An In atom (with a share of the trapped electrons; neighbours O at 2.07, 2.09 and 2.20 Å; nearest metal In at 2.86 Å; 1.93 Å from the defect) at an O vacancy (charge 0; the missing O was bonded to 4 In; nearest metals In at 1.5 Å, In at 1.9 Å, In at 2.4 Å, In at 2.6 Å and In at 3.7 Å) in a-InGaZnO (In:Ga:Zn = 10:1:1) was studied in r2SCAN ΔSCF (remark: not checked against measurements; a learned potential made the glass; includes a lasting rearrangement of the glass), where its In 3d core-level binding energy shift relative to the In average in the defect-free film equals -0.08 eV.
Within HSE06 ΔSCF on r2SCAN geometries, an In atom (neighbours O at 2.08, 2.10, 2.14, 2.14 and 2.45 Å; nearest metal Ga at 2.99 Å; 2.11 Å from the defect) at an O vacancy (charge +2; the missing O was bonded to 2 In and 1 Ga; nearest metals In at 2.1 Å, Ga at 2.2 Å, In at 2.5 Å, In at 2.9 Å and In at 3.1 Å) in amorphous In-Ga oxide (In:Ga = 1:2) (remark: not checked against measurements; a learned potential made the glass; includes a lasting rearrangement of the glass; without the cell's charged background, about 0.2 eV higher per unit of positive charge) is found to have an In 3d core-level binding energy shift relative to the In average in the defect-free film of 0.63 eV.